Calculated properties

1. wz-Al0.75Sc0.25N with a cation-site Y concentration of 16.7%, film orientation (0001), biaxial strain -2%, one Al28Sc12Y8N48 SQS, switching path: uniform, via layered hexagonal: r2SCAN (remark: not checked against measurements) polarization reversal barrier 367.5 meV per formula unit, ΔE(reversed − initial), same dopant site occupancy -3.2 meV per formula unit
2. wurtzite Al0.75Sc0.25N with Ca on 4.17% of the cation sites and Zr on 4.17% of the cation sites, stress-free, one quasi-random Al32Sc12Zr2Ca2N48 cell, uniform polarization reversal through the layered hexagonal structure: HSE06 on r²SCAN+rVV10 geometries (remark: not checked against measurements) polarization reversal barrier 100.0 meV per formula unit
3. polar orthorhombic (Pca21) HfO2 with Mg on 6.25% of the cation sites and compensating vacancies on 3.12% of the O sites, stress-free, one quasi-random Hf30Mg2O62 cell, lowest unconstrained path found for polarization reversal in 32 formula units: LDA (remark: not checked against measurements) polarization reversal barrier 32.8 meV per formula unit
4. wz-GaN with a cation-site B concentration of 16.7%, film orientation (0001), biaxial strain -3%, one Ga40B8N48 SQS, switching path: uniform, via layered hexagonal: LDA (remark: not checked against measurements) polarization reversal barrier 491.8 meV per formula unit, ΔE(reversed − initial), same dopant site occupancy 4.6 meV per formula unit